Formula; Space group; Case; Functional; Remark; Result
trigonal YOF; -; Br incorporated on the O sublattice; r2SCAN; this charge state isn't settled; "QTAIM charge of the Br atom with the defect in the +1 charge state -0.65 e; QTAIM charge of the Br atom with the defect in the -1 charge state -0.68 e; QTAIM charge of the Br atom with the defect in the -2 charge state -0.69 e; QTAIM charge of the Br atom with the defect in the -3 charge state -0.70 e"
Pb2ZrTiO6; R3m; Br incorporated on the O sublattice, 9b site, 1 Ti and 1 Zr neighbors at an average distance of 2.05 Å; r2SCAN; -; QTAIM charge of the Br atom with the defect in the +1 charge state -0.62 e
zincblende CdTe; F-43m; Br incorporated on the Te sublattice; r2SCAN+rVV10; -; QTAIM charge of the Br atom with the defect in the +1 charge state -0.61 e